wurtzite aluminum nitride (No. 186), boron at the aluminum position adjacent to beryllium at the aluminum position, charge 0, spin 1/2, about C1 symmetry, nucleus: Al with 4 N at 1.88 to 1.93 Å, 4.3 Å from the atom with the most spin / DD-PBE0 on HSE06 geometries / ²⁷Al quadrupolar coupling constant 2.36 MHz / ∫(ρ↑ − ρ↓) dV over the atom's Voronoi cell 0.010 electrons